{"formula": "MoWS2Se2", "sg": "P2/m", "xc": "r²SCAN+D3(BJ)", "threshold energy for strong absorption (10 per micrometer) [eV]": 1.867, "optical reflectivity at a wavelength of 589 nm [%]": 38.78, "index of refraction at 589 nm": 4.239, "optical constant k at λ = 589 nm": 0.501, "index of refraction at 193 nm": 1.740, "optical constant k at λ = 193 nm": 2.288}